DFT results

PET-MAD-S 1.6 (machine-learned potential) predicts that orthorhombic Fr₈ZrTiTe₈ [Amm2, no. 38] has a shear modulus (Hill average) of 4.03 GPa, a Young's modulus (Hill average) of 10.59 GPa, a Poisson's ratio (Hill average) of 0.313, a longitudinal speed of sound in a polycrystal of 1.691 km/s, a transverse speed of sound in a polycrystal of 0.882 km/s and an elastic Debye temperature of 78.51 K. r²SCAN predicts that tetragonal magnesium germanium arsenide (MgGeAs₂) [I-42d, no. 122] has an energy of formation of -0.37 eV/atom. SOGGA11 gives Sr4TiCoO8 [Cmmm] a density of states within about 0.4 eV of the Fermi level of 0.322 states/eV per atom, a spin polarisation near the Fermi level of -68.91 % and a largest spin moment on one atom of 0.700 μB. PET-OMat-S (machine-learned potential) gives orthorhombic Sc₃CoAg₂ [Cmmm, no. 65] (+1.2% isotropic strain within the (001) plane) a volume of 18.8 Å³/atom. PET-OMAD-S (machine-learned potential) gives tetragonal Ta₂MoGa₂ [P4/mbm, no. 127] an elastic constant C44 of 142.7 GPa, a Poisson's ratio (Hill average) of 0.278, a longitudinal speed of sound in a polycrystal of 5.131 km/s, a transverse speed of sound in a polycrystal of 2.847 km/s and an elastic Debye temperature of 376.8 K. r²SCAN predicts that tetragonal SrBi₄O₆Br₂ [I4/mmm, no. 139] (remark: doubtful: it includes the strain energy of another functional's geometry) has an energy of formation of -1.56 eV/atom. MACE-MPA-0 (machine-learned potential) gives tetragonal Sr₅Bi₂OSe [P4/mmm, no. 123] an elastic constant C44 of 20.02 GPa, a Poisson's ratio (Hill average) of 0.232, a longitudinal speed of sound in a polycrystal of 3.607 km/s, a transverse speed of sound in a polycrystal of 2.131 km/s and an elastic Debye temperature of 220.5 K. AM05 gives tetragonal PdNiAu₆ [I4/mmm, no. 139] a density of states within about 0.2 eV of the Fermi level of 0.509 states/eV per atom.